Q: What does HSE06@PBE give for Ga2 In6 Se5 Te3 (Pm) ((001) in-plane biaxial strain of +2%, no out-of-plane cell relaxation)?
A: The calculated smallest direct gap is 0.210 eV.

Task: estimate the GW (G0W0@PBE) result for Al3 Ga1 S6 (R3) (uniaxial [0001] strain of +0.75%).
Answer: calculated smallest direct gap 3.032 eV